- Li₂BaCd₂Ge₂ [R-3m, no. 166], -2% [1-100] uniaxial strain: PBEsol average transverse strain 0.515 %
- Y₂CBrCl [Cm, no. 8], Cm ordering: r²SCAN+D3(BJ) (remark: doubtful) conduction-band effective mass 0.56 mₑ